pyrochlore yttrium dititanate (Fd-3m, No. 227) was studied in r²SCAN, where its E_ST (hole) equals 0.41 eV and its position of the hole polaron level relative to the valence band edge equals 1.44 eV.
gamma′-gallium monoselenide was studied in r²SCAN+rVV10 (remark: no self-trapped carrier was found), where its E_ST (hole) equals 0.00 eV.
Within r²SCAN, Cu2 Ge1 S2 Se2 Zn1 (Pmn21, No. 31) (remark: no self-trapped carrier was found) is found to have an E_ST (hole) of 0.00 eV.
cassiterite (tin(IV) oxide) was studied in r²SCAN, where its E_ST (hole) equals 0.186 eV and its position of the hole polaron level relative to the valence band edge equals 1.11 eV.
ZnBeSi2N4 (Pc) was studied in r²SCAN, where its E_ST (hole) equals 0.11 eV and its position of the hole polaron level relative to the valence band edge equals 0.62 eV.
Ag2 Ga1 In1 O4 (P2/m, No. 10) was studied in r²SCAN (remark: no self-trapped carrier was found), where its E_ST (hole) equals 0.00 eV.
Mg1 O4 Sc2 (Fd-3m, No. 227) was studied in r²SCAN, where its E_ST (hole) equals 0.46 eV and its position of the hole polaron level relative to the valence band edge equals 1.71 eV.
Within r²SCAN, orthorhombic barium indium oxide (remark: no self-trapped carrier was found) is found to have an E_ST (hole) of 0.00 eV.
Within r²SCAN, Mg1 O3 Pb1 (R-3, No. 148) is found to have an E_ST (hole) of 0.33 eV and a position of the hole polaron level relative to the valence band edge of 1.34 eV.
Bi1 Ca1 La1 O6 Sr1 (Pc, No. 7) was studied in r²SCAN, where its E_ST (hole) equals 0.505 eV and its position of the hole polaron level relative to the valence band edge equals 1.55 eV.
Within r²SCAN, As1 O4 Pb1 Rb1 (Pnma, No. 62) is found to have an E_ST (hole) of 0.733 eV and a position of the hole polaron level relative to the valence band edge of 2.49 eV.
Within r²SCAN, delafossite copper(I) gallium oxide (R-3m, No. 166) (remark: no self-trapped carrier was found) is found to have an E_ST (hole) of 0.00 eV.